| formula | case | theory | remark | work function φ [eV] |
|---|---|---|---|---|
| TiZrSe$_2$Te$_2$ | isolated sheet, +1.5% equibiaxial in-plane strain | DFT (PBE) | doubtful | 4.9 |
| PtSeTe | isolated sheet, +0.5% equibiaxial in-plane strain | PBE+SOC | doubtful | 4.9 |
| GaNaSeTe | isolated sheet, using the InGaSeTe cell parameters | revPBE | doubtful | 4.5 |
| WVS2Te2 | sheet, +1.5% biaxial strain in its plane | DFT (PBE) | doubtful | 4.7 |
| tantalum disulfide (TaS$_2$) | isolated sheet, +1.6% equibiaxial in-plane strain | DFT (PBEsol) | - | 6.0 |
| ordered SnSe$_{1.5}$Te$_{0.5}$ | isolated sheet, using the W$_2$Se$_3$Te cell parameters | rSCAN | doubtful | 5.3 |
| ReMoS$_4$ | isolated sheet | DFT-LDA | - | 4.7 |
| SnTiS$_2$Se$_2$ | isolated sheet, +1.5% equibiaxial in-plane strain | revPBE | - | 5.9 |